Calculated properties

* Hg$_{3}$B$_{2}$O$_{6}$ [R$\bar{3}$c]: r2SCAN+rVV10 B/G ratio 2.64, speed of longitudinal sound waves 3.09 km/s, transverse sound velocity 1.55 km/s, average speed of sound 1.74 km/s, T$_{D}$ 219 K, minimum lattice thermal conductivity κ$_{min}$ 0.61 W/m-K
* Ga$_{2}$TaHf$_{2}$ [P4/mbm]: r2SCAN (remark: metallic, and in good metals electrons carry most of the heat) B/G ratio 1.52, speed of longitudinal sound waves 4.73 km/s, transverse sound velocity 2.80 km/s, average speed of sound 3.10 km/s, T$_{D}$ 351 K, minimum lattice thermal conductivity κ$_{min}$ 0.83 W/m-K
* Cu$_{2}$PrSi$_{2}$ [I4/mmm]: r2SCAN (remark: metallic, and in good metals electrons carry most of the heat) B/G ratio 1.49, speed of longitudinal sound waves 5.86 km/s, transverse sound velocity 3.49 km/s, average speed of sound 3.86 km/s, T$_{D}$ 451 K, minimum lattice thermal conductivity κ$_{min}$ 1.1 W/m-K
* Ca2Co3Rh2B4 [Fmmm]: r2SCAN (remark: metallic, and in good metals electrons carry most of the heat) B/G ratio 1.59, speed of longitudinal sound waves 6.96 km/s, transverse sound velocity 4.07 km/s, average speed of sound 4.51 km/s, T$_{D}$ 587 K, minimum lattice thermal conductivity κ$_{min}$ 1.6 W/m-K
* Ni$_{2}$B [Fddd]: r2SCAN (remark: metallic, and in good metals electrons carry most of the heat) B/G ratio 2.60, speed of longitudinal sound waves 7.12 km/s, transverse sound velocity 3.59 km/s, average speed of sound 4.02 km/s, T$_{D}$ 586 K, minimum lattice thermal conductivity κ$_{min}$ 1.9 W/m-K
* PdRuLa$_{2}$ [Amm2]: r2SCAN (remark: metallic, and in good metals electrons carry most of the heat) B/G ratio 3.74, speed of longitudinal sound waves 3.33 km/s, transverse sound velocity 1.48 km/s, average speed of sound 1.67 km/s, T$_{D}$ 172 K, minimum lattice thermal conductivity κ$_{min}$ 0.42 W/m-K
* BiNiZr [Cmcm]: r2SCAN+rVV10 (remark: metallic, and in good metals electrons carry most of the heat) B/G ratio 2.87, speed of longitudinal sound waves 2.99 km/s, transverse sound velocity 1.46 km/s, average speed of sound 1.64 km/s, T$_{D}$ 175 K, minimum lattice thermal conductivity κ$_{min}$ 0.42 W/m-K
* Mn$_{5}$MoTi$_{4}$ [P4/mmm]: r2SCAN (remark: metallic, and in good metals electrons carry most of the heat) B/G ratio 1.81, speed of longitudinal sound waves 6.13 km/s, transverse sound velocity 3.46 km/s, average speed of sound 3.85 km/s, T$_{D}$ 483 K, minimum lattice thermal conductivity κ$_{min}$ 1.3 W/m-K
* Pd5Ag4 [I4/mmm]: r2SCAN (remark: metallic, and in good metals electrons carry most of the heat) B/G ratio 3.10, speed of longitudinal sound waves 4.29 km/s, transverse sound velocity 2.04 km/s, average speed of sound 2.29 km/s, T$_{D}$ 271 K, minimum lattice thermal conductivity κ$_{min}$ 0.74 W/m-K
* Al$_{2}$Ni$_{9}$Cr [P4/mmm]: r2SCAN (remark: metallic, and in good metals electrons carry most of the heat) B/G ratio 1.96, speed of longitudinal sound waves 6.48 km/s, transverse sound velocity 3.57 km/s, average speed of sound 3.98 km/s, T$_{D}$ 534 K, minimum lattice thermal conductivity κ$_{min}$ 1.5 W/m-K
* C12H8INO2 [Fdd2]: r2SCAN+rVV10 B/G ratio 3.07, speed of longitudinal sound waves 3.28 km/s, transverse sound velocity 1.56 km/s, average speed of sound 1.76 km/s, T$_{D}$ 236 K, minimum lattice thermal conductivity κ$_{min}$ 0.73 W/m-K
* MnAl$_{2}$Sb$_{2}$P$_{6}$O$_{24}$ [R$\bar{3}$]: r2SCAN+U B/G ratio 1.61, speed of longitudinal sound waves 6.77 km/s, transverse sound velocity 3.94 km/s, average speed of sound 4.37 km/s, T$_{D}$ 567 K, minimum lattice thermal conductivity κ$_{min}$ 1.5 W/m-K
* Ba2SnTe3 [P-3m1]: r2SCAN+rVV10 B/G ratio 1.84, speed of longitudinal sound waves 3.38 km/s, transverse sound velocity 1.90 km/s, average speed of sound 2.11 km/s, T$_{D}$ 185 K, minimum lattice thermal conductivity κ$_{min}$ 0.34 W/m-K
* NiBaGe$_{3}$ [Cmcm]: r2SCAN (remark: metallic, and in good metals electrons carry most of the heat) B/G ratio 1.71, speed of longitudinal sound waves 4.34 km/s, transverse sound velocity 2.49 km/s, average speed of sound 2.77 km/s, T$_{D}$ 301 K, minimum lattice thermal conductivity κ$_{min}$ 0.69 W/m-K
* NpOSe [P4/nmm]: r2SCAN (remark: metallic, and in good metals electrons carry most of the heat) B/G ratio 1.75, speed of longitudinal sound waves 4.43 km/s, transverse sound velocity 2.52 km/s, average speed of sound 2.80 km/s, T$_{D}$ 320 K, minimum lattice thermal conductivity κ$_{min}$ 0.78 W/m-K
* Cs$_{2}$PoF$_{6}$ [P$\bar{3}$m1]: r2SCAN B/G ratio 2.04, speed of longitudinal sound waves 2.71 km/s, transverse sound velocity 1.48 km/s, average speed of sound 1.65 km/s, T$_{D}$ 179 K, minimum lattice thermal conductivity κ$_{min}$ 0.42 W/m-K